Calculated properties

We ran PBEsol ΔSCF on r2SCAN geometries on a pair made of a fluorine-on-oxygen substitution and a carbon-on-silicon substitution in quartz (silicon dioxide) (P3221) (charge +1, atom: C with 3 O at 1.28 to 1.29 Å, part of the defect) (remark: such values missed their lab check; less sure, as charge may have moved towards the hole) and found that its core-level C 1s binding-energy shift (relative to C on Si's site at charge 0) is 0.91 eV.